Calculated properties

| Crystal | Space group | Theory | Remark | K/μ | Longitudinal speed of sound [km/s] | Shear wave velocity [km/s] | Average acoustic velocity [km/s] | Debye temperature (ΘD) [K] | Glass limit of κ_lat [W/(m·K)] |
|---|---|---|---|---|---|---|---|---|---|
| monoclinic FePd₈Cu₂ | C2/m | DFT (r2SCAN) | metallic, and in good metals electrons carry most of the heat | 3.17 | 4.82 | 2.27 | 2.56 | 315 | 0.89 |
| FeGa2S4 | I-4 | DFT (r2SCAN) | - | 2.17 | 4.61 | 2.46 | 2.75 | 296 | 0.69 |
| tetragonal W₅Si₃ | I4/mcm | DFT (r2SCAN) | metallic, and in good metals electrons carry most of the heat | 2.12 | 5.68 | 3.05 | 3.41 | 418 | 1.1 |
| Al2VS4 | C2/m | DFT (r2SCAN) | - | 1.75 | 6.77 | 3.85 | 4.28 | 494 | 1.2 |
| Co2NiRhAl4 | R-3m | DFT (r2SCAN) | metallic, and in good metals electrons carry most of the heat | 1.61 | 6.99 | 4.07 | 4.52 | 585 | 1.6 |
| Ba7AgSb2O2 | I4/mmm | r²SCAN+rVV10 | metallic, and in good metals electrons carry most of the heat | 1.93 | 3.39 | 1.88 | 2.09 | 192 | 0.38 |
| tetragonal Y₂HfAl₉ | P4/mmm | DFT (r2SCAN) | metallic, and in good metals electrons carry most of the heat | 1.28 | 6.39 | 3.95 | 4.36 | 492 | 1.1 |
| monoclinic K₂HfBr₂Cl₄ | C2/m | r²SCAN+rVV10 | - | 3.29 | 2.52 | 1.17 | 1.32 | 128 | 0.29 |